Compound & Space group & Functional & Result \\
\hline
hexagonal TiMn2 & P63/mmc & r2SCANh & spin magnetic moment of Ti 0.76 μB; spin magnetic moment of Mn 3.67 μB \\
tetragonal Na2Ti2As2O & I4/mmm & DFT-LDA & spin magnetic moment of Ti 0.00 μB \\